DFT results

DFT-LDA predicts that Ga$_{2}$AlAsSb$_{2}$ (Imm2, #44) (-3% biaxial (001) strain at constant perpendicular cell length) has a computed smallest direct gap of 0.299 eV.